With r²SCAN+U, we obtain for barium manganese oxide (Ba₇Mn₄O₁₅) in No. 14 a modulus of elasticity in shear of 54 GPa and a tensile modulus of 139 GPa.